{"formula": "a-In–Ga–Zn–O with cation ratio In:Ga:Zn = 4:1:1", "case": "In atom (bonded to 6 O at 2.05 to 2.53 Å), defect-free, quenched sample 5", "xc": "LAK on r2SCAN geometries", "remark": "such values missed their lab check, which had only other elements; a learned potential made the glass", "quadrupole coupling C_Q of ¹¹⁵In [MHz]": 228}